| compound | system | functional | remark | result |
|---|---|---|---|---|
| H$_{2}$ on Ir(111) with 7.8 preadsorbed CH per nm² | 1.03 nm² cell | rev-vdW-DF2 | this method missed its lab check on clean surfaces | ΔE$_{ads}$ (negative for stable adsorption) -0.13 eV; shift in adsorption energy vs. the clean surface (positive if weaker) -0.08 eV |
| H$_{2}$/monolayer WSe$_{2}$, freestanding | coverage 0.66 per nm², intact | r2SCAN+rVV10 | not checked against measurements | binding energy to the surface (negative if bound) -0.03 eV |
| W(110) with adsorbed SiH$_{3}$F | - | r2SCAN+rVV10//rev-vdW-DF2 | the same calculation in rev-vdW-DF2 missed its lab check | ΔE$_{ads}$ (negative for stable adsorption) -3.23 eV; formation energy relative to HF(g), SiH$_{4}$(g) and H$_{2}$(g) -4.38 eV |
| CO adsorbed on α-cristobalite SiO2(101) with 4.9 Si-CH3 per nm² | coverage 0.61 per nm², intact | r2SCAN+rVV10 | not checked against measurements; at best metastable, as a reacted form is lower in r2SCAN+rVV10 | binding energy to the surface (negative if bound) -0.12 eV |